DFT results

formula, symmetry, system, theory, result
Mo5B2Si, I4/mcm, under biaxial strain of -1.2% in the (001) plane, r²SCAN, "density of states within about 0.4 eV of the Fermi level 0.573 states/eV per atom; energy relative to the unstrained cell 5.482 meV/atom; mean in-plane stress, positive in tension -6.028 GPa"
ordered Hf0.5Zr0.5O2, P4/mmm, -, PW91, calculated smallest direct gap 3.342 eV
YbSnWO6, P4mm, -, PBE, density of states within about 0.2 eV of the Fermi level 0.679 states/eV per atom
PtS2, P-3m1, +2% biaxial strain in the (0001) plane, LDA, lowest optical phonon at the zone centre (negative if imaginary) 287.2 cm⁻¹